{"compound": "In2Ga3AlSb6", "space_group": "P3m1", "system": "neutral In vacancy (site 1 of 2), 36-atom cell", "method": "PBE", "mean outward shift of the defect site's first shell of neighbours [Å]": -0.489, "largest shift of a host atom [Å]": 0.554}
{"compound": "InScO3", "space_group": "R-3", "system": "neutral In on the Sc site, periodic cell with 40 atoms", "method": "r²SCAN", "mean outward shift of the defect site's first shell of neighbours [Å]": 0.046, "largest shift of a host atom [Å]": 0.061}
{"compound": "Mg3Se2Te", "space_group": "P-3m1", "system": "neutral Se on the Te site, periodic cell with 54 atoms", "method": "PBEsol", "mean outward shift of the defect site's first shell of neighbours [Å]": -0.120, "largest shift of a host atom [Å]": 0.121}
{"compound": "AlGa4P4As", "space_group": "Cm", "system": "neutral Ga vacancy (site 3 of 4), periodic cell with 30 atoms", "method": "r²SCAN", "mean outward shift of the defect site's first shell of neighbours [Å]": -0.079, "largest shift of a host atom [Å]": 0.123}